At the rev-vdW-DF2 level, the Ti(HI)(NH)I adsorbate on the N/Ti-terminated TiN(100) facet shows a Ti-N bond length of the adsorbed species of 1.80 Å and a N-H bond length of the adsorbed species of 1.02 Å.